K2TiI2Cl4 (I4/mmm) by r2SCAN+rVV10 -> mean Bader basin volume (K) 23.0 Å³, mean Bader basin volume (Ti) 8.8 Å³, mean Bader basin volume (I) 45.4 Å³, mean Bader basin volume (Cl) 32.0 Å³
VOI₂ (Immm) by r2SCAN+U+rVV10 -> magnetic moment 0.00 μB/atom